[an independent-particle absorption spectrum (r²SCAN, shifted to HSE06's gap)] BaGa2GeSe6 (P1), gap: HSE06, wavelength: 589, thickness: 500: calculated absorption onset relative to the band gap = 0.09 eV, refractive index n (λ = 589 nm) = 2.73, birefringence Δn at 589 nm = 0.109
[r²SCAN] Al4C2SeS (R3m): theoretical density = 3.06 g/cm³, E_compound − E_competing phases = -11 meV/atom, cohesive energy = 5.04 eV per atom
[r²SCAN] Rb2SiAs2 (Ibam): bulk modulus B = 21 GPa
[r²SCAN] CaB2C4 (Amm2): bulk modulus B = 146 GPa
[r²SCAN+U] CoNiRbF6 (Imma): bulk modulus B = 57 GPa
[HSE06] Zn3O9S2 (P21/m): calculated energy band gap = 5.62 eV
[r²SCAN] Nd5Na3Se8 (R-3m) (remark: 4f moments left out): total magnetic moment per atom = 0.00 Bohr magnetons per atom
[r²SCAN] IrIn2 (Fm-3m), (111) surface: vacuum work function = 4.25 eV